LaxCa1−xMg2Ni9 (x = 0.2) (space group R-3m), random substitutional alloy / r²SCAN / E_mix 0.6 meV atom⁻¹ / interaction parameter Ω 0.045 eV per shared site / net spin moment ms 0.31 μB/atom / mass density 6.71 g cm⁻³ / relative volume deviation from Vegard's law 0.0 %
ZrSiO4 (space group I41/amd), interstitial H / HSE / transition level (+/-) above Ev 4.72 eV / transition level (+/-) below Ec 1.73 eV